Computed values

[r2SCAN] vacant O site with nitrogen introduced, located close to where amorphous Al2O3 meets the (001) face of bixbyite In2O3, 5.2 Å deep in a-Al2O3, measured from interface 1 (remark: one site in one model; a nearby site is lower; a lower state of another sort isn't counted; a lower structure may be missing; includes a wider rearrangement of the stack; not checked against measurements): E_b(N) at constant q = +2 (vs. free N atom, E_b > 0 means bound) = 5.40 eV, BE w.r.t. free N atom (positive = bound, midgap E_F in bixbyite In2O3) = 6.00 eV
[HISS] missing O atom with N added, near the boundary of amorphous Al2O3 on amorphous InGaZn4O7, 0.2 Å deep in a-Al2O3, measured from interface 1 (remark: one site in one model; a nearby site is lower; a lower state of another sort isn't counted; a lower structure may be missing; includes a wider rearrangement of the stack; not checked against measurements): E_b(N) at constant q = +2 (vs. free N atom, E_b > 0 means bound) = 2.20 eV, detachment energy of nitrogen as a free atom when the Fermi level lies at the valence band edge of amorphous InGaZn4O7 = 3.35 eV, nitrogen binding energy (positive when bound, relative to the free atom) for a midgap Fermi level in amorphous InGaZn4O7 = 2.20 eV
[r2SCAN] missing O atom with N added, near the boundary of amorphous Al2O3 on amorphous InGaZnO4, 1.5 Å deep in a-InGaZnO4, measured from interface 1 (remark: one site in one model; a nearby site is lower; a lower state of another sort isn't counted; a lower structure may be missing; includes a wider rearrangement of the stack; not checked against measurements): detachment energy of nitrogen as a free atom when the Fermi level lies at the conduction band edge of amorphous InGaZnO4 = 4.11 eV
[HSE06] an O vacancy with added N near the interface of amorphous SiO2 on amorphous InGaZnO4 (model 2), 0.5 Å into the amorphous SiO2 from interface 2 (remark: one site in one model; includes a wider rearrangement of the stack; not checked against measurements): E_b(N) at constant q = +2 (vs. free N atom, E_b > 0 means bound) = 3.36 eV, E_b(N) at constant q = 0 (vs. free N atom, E_b > 0 means bound) = 4.93 eV, detachment energy of nitrogen as a free atom when the Fermi level lies at the valence band edge of amorphous InGaZnO4 = 4.90 eV, nitrogen binding energy (positive when bound, relative to the free atom) for a midgap Fermi level in amorphous InGaZnO4 = 3.58 eV, detachment energy of nitrogen as a free atom when the Fermi level lies at the conduction band edge of amorphous InGaZnO4 = 5.35 eV